[DFT-PBEsol] monoclinic Cu3AlRh2O6 (C2/m, No. 12): mean distance from Rh to its 6 nearest neighbours = 2.032 Å, mean distance from Al to its 6 nearest neighbours = 1.925 Å